HSE06 ΔSCF on r²SCAN+rVV10 geometries run on dried amorphous SiO2, with strained, exposed Si and 1.4 free OH per nm², surface Si atom (bonded to 4 O, and to O of the adsorbate; 1.5 Å below the adsorbate-free surface's top heavy atom) beside intact adsorbed tBuCOOH, coverage 0.69 per nm² (remark: its lab check passed, but had no case like this; one small patch, and a learned potential made the glass; the surface is metastable, as it has a lower form; at best metastable, as a reacted form is lower) finished: core-level Si 2p3/2 binding energy (from the vacuum level of the adsorbate-free surface, calibrated to one measured line) = 109.71 eV, core-level Si 2p3/2 binding-energy shift (relative to the substrate's own line) = 0.86 eV
HSE06 ΔSCF on r²SCAN+rVV10 geometries run on Si(100)-(2×1), with one H on each dimer atom, surface Si atom (bonded to 3 Si, and to In of the adsorbate; 1.2 Å below the adsorbate-free surface's top heavy atom; one of 2 alike) beside reacted InMe3 (split into CH3In (on Si) and 2 × CH3 (on Si)), coverage 0.85 per nm² (remark: its lab check passed, but had no case like this; other products may be lower) finished: core-level Si 2p3/2 binding energy (from the vacuum level of the adsorbate-free surface, calibrated to one measured line) = 103.72 eV, core-level Si 2p3/2 binding-energy shift (relative to the substrate's own line) = -0.19 eV
r²SCAN ΔSCF on r²SCAN+rVV10 geometries run on bare NiSi(010), in the setting Pnma, whose b is the shortest axis, surface Si atom (bonded to 4 Ni and Si, and to Si of the adsorbate; 0.1 Å above the adsorbate-free surface's top heavy atom) beside intact adsorbed SiH3Cl, coverage 0.89 per nm² (remark: its lab check passed, but had no case like this; the thin slab distorts; the surface is metastable, as it has a lower form; partly dissociated, with a bond stretched by over 18%; at best metastable, as a reacted form is lower) finished: core-level Si 2p3/2 binding energy (from the Fermi level, calibrated to one measured line) = 99.11 eV, core-level Si 2p3/2 binding-energy shift (relative to the substrate's own line) = -0.46 eV, initial-state part of the Si 2p3/2 shift (relative to the substrate's own line) = -0.47 eV, final-state (screening) part of the Si 2p3/2 shift (relative to the substrate's own line) = 0.01 eV